B2GP-PLYP-D3(BJ)//ωB97X-D3(BJ) gives the gas-phase dissociative ionization e⁻ + CrO2HEt → CrO2H⁺ (rearranged) + C2H5 + 2 e⁻ (remark: not checked against measurements; the double hybrid and the other functionals disagree; spin-contaminated) a 0 K thermochemical limit for the reaction of 11.26 eV.
RPBE//r2SCAN+rVV10 gives the reaction F(g) → F(surface) on initially clean Mo(110) after adsorption of 1.2 F atoms per nm² (0.84 nm² surface cell) (remark: r2SCAN+rVV10 missed its lab check) a mean reaction energy between zero coverage and this coverage of -4.61 eV.
r2SCAN ΔSCF on HSE06 geometries predicts that an O atom (bonded to 2 Si at 1.59 to 1.66 Å with an angle of 134°; 3.4 Å from the defect's centre; 1.5 Å into the amorphous SiO2 from the interface) at a Ge dangling bond (backed by two Si and one Ge) (charge -1; 0.3 Å into the Si0.5Ge0.5 from the interface) in a stack of SiO2 on unstrained Si0.5Ge0.5(001) (remark: atoms' shifts narrowly missed their lab check; one small model of the interface; the alloy is an ordered stand-in) has a defect-induced shift in the O 1s binding energy of the same atom of -0.76 eV.
ωB97X-D3(BJ) predicts that the homogeneous gas-phase ligand metathesis Al(CH3)2Cl + SiH3N(CH3)2 → Al(N(CH3)2)(CH3)Cl + SiH3CH3 has a distance between the newly bonded Al and N atoms in the first product of 1.76 Å, a BO_Mayer(Al–N) of the new bond in product 1 of 1.19, a net atomic charge of Al in the first product by Hirshfeld partitioning of 0.56 e, a Si-C bond length in the second product (bond formed by the reaction) of 1.87 Å, a Mayer bond order between the newly bonded Si and C atoms in the second product of 1.10 and a Hirshfeld charge of the silicon atom in the second product of 0.31 e.
DD-PBE0 on r2SCAN geometries gives an extra Cd atom in amorphous Al2O3 (charge +2, mean over cells) (remark: not checked against measurements; a learned potential made the glass; a lower path may be missing) a barrier to diffuse 10 Å from its lowest-energy site of 3.36 eV.
rev-vdW-DF2 predicts that adsorbed SiCl4 on Rh(211) has a d_min(Cl–Rh), adsorbate Cl to surface Rh of 2.50 Å and a length of the longest Cl-Si bond within the adsorbed species of 2.08 Å.
r2SCAN+rVV10 gives Cr adatom on free-standing single-layer 1T-PtSe2 with a V_Pt monovacancy (as adsorbed, incident from above) (remark: the atom pulls one of the sheet's from its place) an atoms-in-molecules (AIM) charge on Cr of 1.24 e, a Hirshfeld magnetic moment of Cr of 2.97 μB, a spin moment of the whole cell (N↑ − N↓) of 2 μB and a shortest chromium–selenium distance of 2.54 Å.
scalar-relativistic PBE0 predicts that an isolated pair of neutral S and Ir atoms (lowest electronic state found, relative to the separate atoms) (remark: not checked against measurements; lacks spin-orbit coupling, which matters here) has an interatomic potential at 1.6 Å of 1.162 eV, an interatomic potential at 1.8 Å of -3.105 eV and an interatomic potential at 2 Å of -4.428 eV.
harmonic transition-state theory on RPBE//rev-vdW-DF2 gives CH2CH* → C2H2* + H* on Pt(111) a log₁₀ of the forward rate constant kf (s⁻¹) at 200 °C of 4.7, a log₁₀ of the forward rate constant kf (s⁻¹) at 300 °C of 6.2, a log₁₀ of the forward rate constant kf (s⁻¹) at 400 °C of 7.3 and a log10 of the reverse rate coefficient in s⁻¹ per surface site at 300 °C, for unit coverages of the reacting species of 5.8.
transition-state theory on r2SCAN+rVV10 gives the reaction Si-CH3 + H2 → Si-H + CH4 of one molecule with one Si-CH3 bond in amorphous organosilicate dielectric (SiCOH) containing one -CH3 group per silicon atom (simulated as Si22C22O33H66) (attack on Si bonded to 2 O and 2 C, cleaving one 1.86 Å bond to C that carries 3 H and 1 Si, at 110°, 111° and 112° to that bond, site chosen for low TS energy) (remark: not checked against measurements; the glass is a bond-switching model; other bonds change too; no tunnelling or back reaction) a decadic logarithm of the kinetic prefactor in s⁻¹ with the zero-point vibrational term at 25 °C of 10.4, a base-10 logarithm of the unimolecular rate constant in s⁻¹ for reaction of the pre-reactive complex at 400 °C of -10.9, a log10 of the rate in s⁻¹, normalized per bond, at the equilibrium gas loading for 1 bar and 400 °C of -14.6, a decadic logarithm of the kinetic prefactor in s⁻¹ with the zero-point vibrational term at 400 °C of 10.4, a base-10 logarithm of the unimolecular rate constant in s⁻¹ for reaction of the pre-reactive complex at 900 °C of -2.0 and a log10 of the rate in s⁻¹, normalized per bond, at the equilibrium gas loading for 1 bar and 900 °C of -5.6.
RPBE ΔSCF on r2SCAN+rVV10 geometries gives a C atom (bonded to H, 2 C and Ni, and to Ru of the surface; one of 2 alike) of intact adsorbed NiCp2 on bare, unpassivated (110) RuAl (1.00 nm⁻² coverage) (remark: its lab check passed, but had no case like this; partly dissociated, with a bond stretched by over 18%) a binding energy of the C 1s photoemission line (zero at the Fermi level, calibrated using one measured line) of 284.27 eV.
r2SCAN+rVV10 gives InMe3 adsorbed on bare Ge(100), with buckled dimers (p(2×2)) (coverage 0.78 per nm², reacted: split into InC2H6 (on Ge) and CH3 (on Ge), 1 In-C bond opened) a nonlocal vdW term of the adsorption energy of -0.38 eV.
r2SCAN+rVV10 predicts that non-polar orthorhombic (Pbcn) HfO2 with Al on 12.5% of the cation sites and compensating vacancies on 3.12% of the O sites, with the dopants filling adjacent cation planes in turn, normal to the polar phase's b axis (stress-free, Hf28Al4O62 cell) (remark: not checked against measurements) has an energy above the polar orthorhombic phase (Pca2_1) of 62.2 meV per formula unit.
ωB97M-V//r2SCAN+rVV10 predicts that AlCl3 adsorbed on bare monoclinic ZrO2(-111) (coverage 0.75 per nm², intact) (remark: not checked against measurements; at best metastable, as a reacted form is lower in r2SCAN+rVV10) has an adsorption energy with respect to 1/2 Al2Cl6(g) of -2.93 eV.
transition-state theory on ωB97M-V//r2SCAN+rVV10 gives the reaction O-[C3H9Si]* + MoO2Cl2 → O-MoOCl2(O[C3H9Si])* at a full inhibitor layer of chlorotrimethylsilane (bound by SiMe3Cl + H* → SiC3H9* + HCl; 2.7 per nm²) on non-crystalline Al2O3 with 7.2 surface OH groups per square nanometer (1.11 nm² surface unit cell, gas-phase pressure of 10 Pa) (remark: not checked against measurements; one patch of a glass that a learned potential made; the slab has a lower form; with estimated vibrations) a log10 of the rate constant from the adsorbed state in s⁻¹ at 400 °C of 1.7.
DFT-r2SCAN predicts that the Cl_O defect in a-In-Ga-Zn-O with a cation ratio of In:Ga:Zn = 3:2:1 (EF = E_CBM, μ referenced to ½Cl2 and ½O2) (remark: a learned potential made the glass; not checked against measurements; some of its traps are shallow in r2SCAN, and may ionise in a larger cell) has a σ(E_f) over sites, q = -1 of 0.81 eV.
ωB97X-D3(BJ) gives the reactant complex of the gas-phase reaction Al(CH3CH(CH3)O)(CH3)2 + Si(OCH3)(OSiH3)3 → Al(CH3O)(CH3)2 + Si(OSiH3)3(OCH(CH3)2) (singlet; second reactant: a molecular model of a methoxy group; surface modeled: silica) a Si-O bond distance (bond that forms during the reaction) of 2.97 Å and a Si–O Mayer BO (bond made in the reaction) of 0.00.
PBE0-D3(BJ)//ωB97X-D3(BJ) gives the gas-phase dissociative ionization e⁻ + W(CO)4(CNMe) → W(CO)4 + CNMe⁺ + 2 e⁻ (CNMe: methyl isocyanide) (remark: not checked against measurements) a 0 K thermochemical limit for the reaction of 13.43 eV.
r2SCAN + T-matrix and Boltzmann transport gives C replacing Al in B3 aluminium arsenide (neutral charge state, 1 unpaired electron, defect concentration 1 × 10²⁰ cm⁻³) (remark: this method missed its lab check; leaves out scattering by the defect's spin or reorientation; the change in the bonds probably reaches beyond the atoms calculated) a κL at 200 K of 72.7 W/m-K, a κL at 400 K of 41.4 W/m-K and a κL at 600 K of 28.7 W/m-K.
r2SCAN + T-matrix and Boltzmann transport predicts that Pd replacing Al in w-aluminium nitride (neutral defect with 3 unpaired electrons, concentration 1 × 10²⁰ cm⁻³, T = 300 K, RTA) (remark: this method missed its lab check; leaves out scattering by the defect's spin or reorientation) has a phonon frequency at 50% cumulative lattice thermal conductivity of 6.1 THz and a MFP at the 50% point of the phonon thermal conductivity accumulation function of 67 nm.
r2SCAN-D4//ωB97X-D3(BJ) gives dissociative electron attachment to gas-phase SiH3Br yielding H⁻ and SiH2Br (remark: not checked against measurements) a 0 K thermochemical limit for the reaction of 2.98 eV.
r2SCAN+rVV10 gives HfCl4 adsorbed on a full inhibitor layer of diethyl sulfide (bound by Et2S → C2H5S* + C2H5*; 2.5 per nm²) on bare Ru(0001) surface (1.57 nm² supercell) (remark: not checked against measurements; the inhibitors move aside, over an unknown barrier) a molecular adsorption energy, E(surface + molecule) − E(surface) − E(molecule) of -1.71 eV.
ωB97M-V/SMD//B3LYP-D4 gives the aqueous cleavage of the Si-N bond of SiF3-NHSiH3 (a cluster model of silicon nitride) by acetic acid (associative attack at 1 molar etchant, with 3 more water molecules included explicitly) (remark: this method missed its lab check) an E_elec(RC) rel. to isolated reactants of -30.4 kJ mol⁻¹, an electronic energy ΔE of the first intermediate (an adduct) with the separated reactants as zero of -49.9 kJ mol⁻¹, a TS2 electronic energy (H transfer, vs. free reactants) of -46.1 kJ mol⁻¹, an electronic energy of the addition intermediate Int2 relative to the separated-reactant asymptote of -51.2 kJ mol⁻¹, a third-step (H transfer) transition-state electronic energy relative to the reactants at infinite separation of -44.6 kJ mol⁻¹ and an electronic energy of the third intermediate (an adduct) with respect to the isolated reactants of -79.9 kJ mol⁻¹.
rev-vdW-DF2//r2SCAN+rVV10 gives the etch step CHF3(g) → CHF (on 3 Ti) + 2 F (each on 3 Ti) (CHF3 breaking its C-F bond) on bare Ti(0001) surface (1.19 nm² surface cell) (remark: not checked against measurements; its electronic state is in doubt; r2SCAN+rVV10's magnetism here may be an artefact) an activation energy Ea, referenced to the adsorbed state of 0.31 eV, a transition-state energy relative to the separated reactants of 0.13 eV, a reverse barrier of 6.96 eV and an effective barrier, defined as the largest rise from any state to a later state of 0.31 eV.